Computed values

Task: estimate the r²SCAN result for KSn2As3O12 (space group R-3c, No. 167).
Answer: per-atom electron population of the occupied K(3p) states 6.0, occupied K 3p band centre relative to the VBM -10.64 eV, per-atom electron population of the occupied Sn(5s) states 0.6, occupied Sn 5s band centre relative to the VBM -7.50 eV, per-atom electron population of the occupied Sn(5p) states 0.9 and occupied Sn 5p band centre relative to the VBM -4.86 eV

Q: What does r²SCAN give for ThCr2Si2-type BaRu2As2 (space group I4/mmm)?
A: The per-atom electron population of the occupied Ba(5p) states is 6.0, the barycentre of the filled part of the Ba 5p band referenced to the Fermi energy is -14.05 eV, the per-atom electron population of the occupied Ru(4d) states is 7.6, the barycentre of the filled part of the Ru 4d band referenced to the Fermi energy is -2.42 eV, the per-atom electron population of the occupied As(4s) states is 1.6 and the barycentre of the filled part of the As 4s band referenced to the Fermi energy is -11.69 eV.

Task: estimate the r²SCAN result for Ti5FeIr6 (space group Immm).
Answer: per-atom electron population of the occupied Ti(3d) states 2.8, barycentre of the filled part of the Ti 3d band referenced to the Fermi energy -2.99 eV, per-atom electron population of the occupied Fe(3d) states 6.6, barycentre of the filled part of the Fe 3d band referenced to the Fermi energy -2.91 eV, per-atom electron population of the occupied Ir(5d) states 8.0 and barycentre of the filled part of the Ir 5d band referenced to the Fermi energy -3.56 eV

Task: estimate the r2SCAN+rVV10 result for Y3CeK4Se8 (space group R-3m, No. 166).
Answer: per-atom electron population of the occupied Se(4p) states 4.9 and occupied Se 4p band centre relative to the VBM -2.92 eV

Q: What does r2SCAN+rVV10 give for NpNa4Sb3Te8 (space group R-3m, No. 166)?
A: The per-atom electron population of the occupied Np(6d) states is 2.0, the per-atom electron population of the occupied Np(5f) states is 4.2, the occupied Np 5f band centre relative to the VBM is -0.42 eV, the per-atom electron population of the occupied Sb(5s) states is 2.0, the occupied Sb 5s band centre relative to the VBM is -8.67 eV and the per-atom electron population of the occupied Sb(5p) states is 2.6.

Task: estimate the r²SCAN result for Al8Fe2Eu (space group Pbam, No. 55).
Answer: per-atom electron population of the occupied Al(3p) states 2.1 and barycentre of the filled part of the Al 3p band referenced to the Fermi energy -3.61 eV

Task: estimate the r2SCAN+rVV10 result for Tl3NbSe3S (space group R3m).
Answer: per-atom electron population of the occupied Tl(6s) states 1.9, occupied Tl 6s band centre relative to the VBM -4.08 eV, per-atom electron population of the occupied Tl(6p) states 1.0, per-atom electron population of the occupied Nb(4d) states 3.9, per-atom electron population of the occupied Se(4p) states 4.4 and occupied Se 4p band centre relative to the VBM -1.72 eV

Task: estimate the r²SCAN result for ordered Cs0.75Na0.25O2 (space group I-42m, No. 121).
Answer: per-atom electron population of the occupied Cs(5p) states 5.9, occupied Cs 5p band centre relative to the VBM -8.09 eV, per-atom electron population of the occupied O(2p) states 4.3 and occupied O 2p band centre relative to the VBM -4.29 eV

Q: What does r²SCAN give for Zn11RhY (space group C2/m, No. 12)?
A: The per-atom electron population of the occupied Y(4d) states is 2.9, the barycentre of the filled part of the Y 4d band referenced to the Fermi energy is -2.21 eV, the per-atom electron population of the occupied Rh(4d) states is 8.8, the barycentre of the filled part of the Rh 4d band referenced to the Fermi energy is -2.58 eV, the per-atom electron population of the occupied Zn(3d) states is 10 and the barycentre of the filled part of the Zn 3d band referenced to the Fermi energy is -7.64 eV.

Q: What does r2SCAN+rVV10 give for Ba2Mn2Sb2O (space group P63/mmc)?
A: The per-atom electron population of the occupied Ba(5p) states is 6.0, the occupied Ba 5p band centre relative to the VBM is -12.95 eV, the per-atom electron population of the occupied Mn(3d) states is 5.4, the occupied Mn 3d band centre relative to the VBM is -2.87 eV, the per-atom electron population of the occupied Sb(5s) states is 1.7 and the occupied Sb 5s band centre relative to the VBM is -8.48 eV.

Q: What does r2SCAN+rVV10 give for ordered Y3SiTe0.5Se1.5 (space group C2/m, No. 12)?
A: The per-atom electron population of the occupied Y(4d) states is 2.1, the barycentre of the filled part of the Y 4d band referenced to the Fermi energy is -3.19 eV, the per-atom electron population of the occupied Si(3p) states is 3.3, the barycentre of the filled part of the Si 3p band referenced to the Fermi energy is -1.86 eV, the per-atom electron population of the occupied Te(5s) states is 1.6 and the barycentre of the filled part of the Te 5s band referenced to the Fermi energy is -12.68 eV.

Q: What does r2SCAN+rVV10 give for Sn2ScTlCl8 (space group P-1, No. 2)?
A: The per-atom electron population of the occupied Sn(5p) states is 1.3, the per-atom electron population of the occupied Cl(3p) states is 5.4 and the occupied Cl 3p band centre relative to the VBM is -2.29 eV.

Task: estimate the r²SCAN result for SnHfBa2O6 (space group Fm-3m, No. 225).
Answer: per-atom electron population of the occupied Sn(5p) states 0.9, occupied Sn 5p band centre relative to the VBM -3.71 eV, per-atom electron population of the occupied O(2p) states 5.1 and occupied O 2p band centre relative to the VBM -1.70 eV

Task: estimate the r²SCAN result for MoRu3 (space group Pmmn).
Answer: per-atom electron population of the occupied Mo(4d) states 5.1, barycentre of the filled part of the Mo 4d band referenced to the Fermi energy -2.74 eV, per-atom electron population of the occupied Ru(4d) states 7.2 and barycentre of the filled part of the Ru 4d band referenced to the Fermi energy -2.88 eV

Task: estimate the r²SCAN result for Ag2Pt3 (space group Cm, No. 8).
Answer: per-atom electron population of the occupied Pt(5d) states 9.0, barycentre of the filled part of the Pt 5d band referenced to the Fermi energy -2.87 eV, per-atom electron population of the occupied Ag(4d) states 9.8 and barycentre of the filled part of the Ag 4d band referenced to the Fermi energy -4.43 eV

Q: What does r2SCAN+rVV10 give for Pu2AcTl3Se6 (space group C2/m, No. 12)?
A: The per-atom electron population of the occupied Tl(6s) states is 1.9, the occupied Tl 6s band centre relative to the VBM is -4.67 eV, the per-atom electron population of the occupied Tl(6p) states is 0.9, the per-atom electron population of the occupied Ac(6d) states is 1.8, the per-atom electron population of the occupied Ac(5f) states is 0.4 and the occupied Ac 5f band centre relative to the VBM is -2.29 eV.

Q: What does r²SCAN give for Zn2Ru2SrC (space group P4/mmm, No. 123)?
A: The per-atom electron population of the occupied Ru(4d) states is 7.5, the barycentre of the filled part of the Ru 4d band referenced to the Fermi energy is -2.33 eV, the per-atom electron population of the occupied Zn(3d) states is 10, the barycentre of the filled part of the Zn 3d band referenced to the Fermi energy is -7.18 eV, the per-atom electron population of the occupied C(2p) states is 3.2 and the barycentre of the filled part of the C 2p band referenced to the Fermi energy is -4.28 eV.

Q: What does r²SCAN give for PdRbF3 (space group Pm-3m, No. 221)?
A: The per-atom electron population of the occupied Rb(4p) states is 6.0, the occupied Rb 4p band centre relative to the VBM is -9.08 eV, the per-atom electron population of the occupied Pd(4d) states is 8.3, the occupied Pd 4d band centre relative to the VBM is -1.56 eV, the per-atom electron population of the occupied F(2p) states is 5.7 and the occupied F 2p band centre relative to the VBM is -3.76 eV.

Q: What does r2SCAN+rVV10 give for C9H12N2O6 (space group P1, No. 1)?
A: The per-atom electron population of the occupied N(2p) states is 3.5 and the occupied N 2p band centre relative to the VBM is -6.14 eV.

Q: What does r²SCAN give for Sc6Si2Bi (space group Immm, No. 71)?
A: The per-atom electron population of the occupied Sc(3d) states is 1.9, the barycentre of the filled part of the Sc 3d band referenced to the Fermi energy is -1.46 eV, the per-atom electron population of the occupied Si(3p) states is 3.3, the barycentre of the filled part of the Si 3p band referenced to the Fermi energy is -2.98 eV, the per-atom electron population of the occupied Bi(6s) states is 1.6 and the barycentre of the filled part of the Bi 6s band referenced to the Fermi energy is -11.89 eV.

Q: What does r²SCAN give for Ni3MnGe2 (space group P6_3/mmc, No. 194)?
A: The per-atom electron population of the occupied Ge(4p) states is 3.2 and the barycentre of the filled part of the Ge 4p band referenced to the Fermi energy is -4.70 eV.

Task: estimate the r2SCAN+rVV10 result for HgTlCsCl4 (space group P2_1/m, No. 11).
Answer: per-atom electron population of the occupied Cs(5p) states 6.0, occupied Cs 5p band centre relative to the VBM -6.52 eV, per-atom electron population of the occupied Tl(6s) states 1.9, occupied Tl 6s band centre relative to the VBM -2.91 eV, per-atom electron population of the occupied Tl(6p) states 0.8 and per-atom electron population of the occupied Hg(5d) states 9.9

Task: estimate the r2SCAN+rVV10 result for Zn2Sr2BaSi2 (space group R-3m, No. 166).
Answer: per-atom electron population of the occupied Ba(5p) states 6.0, barycentre of the filled part of the Ba 5p band referenced to the Fermi energy -13.72 eV, per-atom electron population of the occupied Zn(3d) states 10, barycentre of the filled part of the Zn 3d band referenced to the Fermi energy -7.51 eV, per-atom electron population of the occupied Si(3p) states 4.2 and barycentre of the filled part of the Si 3p band referenced to the Fermi energy -2.06 eV

Q: What does r2SCAN+rVV10 give for AuLuSrSe3 (space group P2_1/m, No. 11)?
A: The per-atom electron population of the occupied Lu(5d) states is 2.0, the per-atom electron population of the occupied Lu(4f) states is 14, the occupied Lu 4f band centre relative to the VBM is -5.06 eV, the per-atom electron population of the occupied Au(5d) states is 9.7, the occupied Au 5d band centre relative to the VBM is -4.20 eV and the per-atom electron population of the occupied Se(4p) states is 4.9.

Q: What does r2SCAN+U+rVV10 give for tolbachite (copper(II) chloride)?
A: The per-atom electron population of the occupied Cu(3d) states is 9.3, the occupied Cu 3d band centre relative to the VBM is -3.33 eV, the per-atom electron population of the occupied Cl(3p) states is 5.5 and the occupied Cl 3p band centre relative to the VBM is -2.20 eV.

Q: What does r²SCAN give for Sr2RhAu3In4 (space group P-4m2)?
A: The per-atom electron population of the occupied Rh(4d) states is 8.6, the barycentre of the filled part of the Rh 4d band referenced to the Fermi energy is -1.82 eV, the per-atom electron population of the occupied Au(5d) states is 9.6, the barycentre of the filled part of the Au 5d band referenced to the Fermi energy is -4.90 eV, the per-atom electron population of the occupied In(5s) states is 1.4 and the barycentre of the filled part of the In 5s band referenced to the Fermi energy is -5.67 eV.

Task: estimate the r²SCAN result for Ba2GeF8 (space group C2/m, No. 12).
Answer: per-atom electron population of the occupied Ba(5p) states 5.9, occupied Ba 5p band centre relative to the VBM -8.50 eV, per-atom electron population of the occupied Ge(4s) states 0.5, occupied Ge 4s band centre relative to the VBM -6.64 eV, per-atom electron population of the occupied Ge(4p) states 0.7 and occupied Ge 4p band centre relative to the VBM -4.05 eV

Task: estimate the r²SCAN result for LuTeO3Br (space group Pnma, No. 62).
Answer: per-atom electron population of the occupied Te(5p) states 1.9, occupied Te 5p band centre relative to the VBM -3.98 eV, per-atom electron population of the occupied Br(4p) states 5.5, occupied Br 4p band centre relative to the VBM -0.97 eV, per-atom electron population of the occupied O(2p) states 5.0 and occupied O 2p band centre relative to the VBM -2.47 eV

Task: estimate the r²SCAN result for Y2FeGa (space group P4/mmm).
Answer: per-atom electron population of the occupied Y(4d) states 2.2, barycentre of the filled part of the Y 4d band referenced to the Fermi energy -1.73 eV, per-atom electron population of the occupied Fe(3d) states 6.7, barycentre of the filled part of the Fe 3d band referenced to the Fermi energy -2.17 eV, per-atom electron population of the occupied Ga(4s) states 1.2 and barycentre of the filled part of the Ga 4s band referenced to the Fermi energy -6.21 eV

Q: What does r²SCAN give for AuPt2Ba6N (space group R3, No. 146)?
A: The per-atom electron population of the occupied Ba(5p) states is 6.0, the barycentre of the filled part of the Ba 5p band referenced to the Fermi energy is -13.99 eV, the per-atom electron population of the occupied Pt(5d) states is 9.5, the barycentre of the filled part of the Pt 5d band referenced to the Fermi energy is -2.85 eV, the per-atom electron population of the occupied Au(5d) states is 9.9 and the barycentre of the filled part of the Au 5d band referenced to the Fermi energy is -4.56 eV.

Task: estimate the r²SCAN result for Hf2Co2Ir2ZnAl (space group P-4m2).
Answer: per-atom electron population of the occupied Zn(3d) states 9.9, barycentre of the filled part of the Zn 3d band referenced to the Fermi energy -6.99 eV, per-atom electron population of the occupied Al(3p) states 2.4 and barycentre of the filled part of the Al 3p band referenced to the Fermi energy -3.65 eV

Task: estimate the r²SCAN result for Sn3CuNb5 (space group P6_3/mcm, No. 193).
Answer: per-atom electron population of the occupied Nb(4d) states 4.4, barycentre of the filled part of the Nb 4d band referenced to the Fermi energy -2.34 eV, per-atom electron population of the occupied Cu(3d) states 9.6, barycentre of the filled part of the Cu 3d band referenced to the Fermi energy -3.45 eV, per-atom electron population of the occupied Sn(5s) states 1.2 and barycentre of the filled part of the Sn 5s band referenced to the Fermi energy -8.45 eV